Calculated properties

Formula  Symmetry  Case  Theory  Remark  E_f [eV]
Sr2PtZn7  P-4m2  neutral Xe in an interstitial position, 30-site supercell, all Δμ = 0 relative to the elemental phases  optB88-vdW  doubtful: it includes the strain energy of another functional's geometry  6.82
BaAgCuSb2  P4/nmm  neutral Sb vacancy (4-fold site), 30-site supercell, all Δμ = 0 relative to the elemental phases  LDA  doubtful: it includes the strain energy of another functional's geometry  1.49